At the hybrid DFT (HSE06) level, the point defect Pd_Si in a-Si0.4N0.4O0.2 (remark: this method missed its lab check in oxides; a learned potential made the glass; only 3 of 6 sites gave a value) shows a standard deviation of the vertical 0 → +1 trap level above the valence band edge, taken over sites of 0.30 eV.
At the DFT (r2SCAN) level, the Mössbauer hyperfine parameters of 197Au in La2Y3Au2 (space group C2/m) shows an Au quadrupole splitting of 2.71 mm/s, an electric field gradient V_zz at Au of 24.4 ×10²¹ V/m² and a η of the EFG at Au of 0.53.